First-principles data

Formula & System & Theory & Remark & Quadrupole coupling C_Q of ¹⁷O [MHz] \\
\hline
underdense amorphous InGaZnO4 of density 5.53 g/cm³ & O atom (bonded to 2 In and 3 Zn; 3.34 Å from the defect) at interstitial H (charge +1; as a hydroxyl; nearest metals Ga at 2.4 Å, Ga at 2.6 Å, Zn at 2.6 Å, Zn at 2.9 Å and Ga at 3.0 Å) & HSE06 on r2SCAN geometries & such values missed their lab check; a learned potential made the glass & -1.37 \\